Compound & System & Theory & Remark & Result \\
\hline
anatase TiO2 with 2 Ga for Ti and 2 Sb for Ti in 8 formula units & lowest arrangement found, stress-free, space group P2 & r²SCAN+rVV10 & not checked against measurements & effective number of nearest neighbors around Ti 5.9; largest titanium shift from the ideal position 0.10 Å; average Ga bond length 1.986 Å; min. Ga bond length 1.979 Å; effective number of nearest neighbors around Ga 6; largest gallium shift from the ideal position 0.01 Å \\
a-InGaZnO4 cooled at a rate of 270 × 10¹² K/s & O atom (bonded to 1 In and 2 Ga; 3.95 Å from the defect) at an O vacancy (charge 0; the missing O was bonded to 1 In and 2 Zn; nearest metals Zn at 1.7 Å, Zn at 1.7 Å, In at 2.5 Å, Ga at 3.6 Å and Zn at 3.6 Å) & HSE06 on r²SCAN geometries & such values missed their lab check; a learned potential made the glass & NQCC C_Q for ¹⁷O 3.93 MHz \\
AlN(0001), with three F for every four top Al atoms & etch step *AlF + HF(g) → *AlF-F + H (on 1 N) (HF splitting its H-F bond), starting coordination of one N at the site: 4 Al at 1.91, 1.91, 1.91, 1.91 Å, A_cell = 1.00 nm² & HSE06-D3(BJ)//r²SCAN+rVV10 & not checked against measurements; the polar slab has an unscreened field & binding energy of the reactant to the surface (negative if bound) -1.39 eV; reaction energy from separated reactants to product -0.91 eV \\
gaseous CHFBr2 & name: dibromofluoromethane & binary-encounter-Bethe (BEB) theory on Hartree-Fock orbitals with an ωB97M-V threshold & not checked against measurements & Maxwellian EII rate coefficient at kT_e = 2 eV 2.2e-16 m³/s; Maxwellian EII rate coefficient at kT_e = 3 eV 2e-15 m³/s; Maxwellian EII rate coefficient at kT_e = 5 eV 1.4e-14 m³/s; Maxwellian EII rate coefficient at kT_e = 10 eV 7.2e-14 m³/s \\
polar orthorhombic HfO2(111) thin film (space group Pca2_1) with silicon-terminated NiSi2(111) top and bottom electrodes shorted together & 6 cation planes thick, fluorite-type NiSi2 strained to fit the film, abrupt single-domain model, polarization counted from cubic fluorite, at the interface that the polarization points toward & r²SCAN+rVV10 & not checked against measurements; the electrode is strained by up to 6.5% & number of contacts from film Hf to electrode Ni, normalized by interface area 6.7 per nm²; shortest Hf(film)–Ni(electrode) distance 3.06 Å; mean contact distance d(Hf_film–Ni_electrode) 3.27 Å \\
P63mc phase of GaN incorporating 1.2×10²¹ Se atoms per cm³ in place of 2.78% of its N atoms & periodically repeated neutral dopants, lattice constants fixed at the undoped r2SCAN values, no SOC & DFT (r2SCAN) & the same calculation in HSE06 missed its lab check & calculated change in the gap between the host-like VBM and CBM on doping -0.022 eV \\
amorphous SiO2 bearing 4.1 OH groups per square nanometer & surface O atom (bonded to Si, and to Si of the adsorbate; accepting an H bond from O; 0.4 Å below the adsorbate-free surface's top heavy atom) beside the adsorbed product of the step O-H* + SiPh(OMe)3 → O-SiPh(OMe)2* + MeOH, coverage 0.69 × 10¹⁴ cm⁻² & r²SCAN ΔSCF on r²SCAN+rVV10 geometries & its lab check passed, but had no case like this; one small patch, and a learned potential made the glass; the surface is metastable, as it has a lower form; the product may have lower forms & O 1s BE (vs. E_vac of the adsorbate-free surface, one-point calibration to experiment) 538.29 eV; O 1s binding energy shift relative to the substrate peak 0.08 eV; initial-state term of ΔEB(O 1s) relative to the substrate line 0.21 eV; final-state contribution to the O 1s core-level shift relative to the substrate peak -0.13 eV \\
H-terminated Si(110) (one H per surface Si atom) & etch step (*Si)(*SiH)2Si(OH) + H2O(g) → (*SiH)2Si(OH)2 + *SiH (H2O breaking the Si-Si back bond), supercell cross-section 1.25 nm² & HSE06-D3(BJ)//r²SCAN+rVV10 & not checked against measurements & binding energy of the reactant to the surface (negative if bound) -0.37 eV; reaction energy from separated reactants to product -0.33 eV \\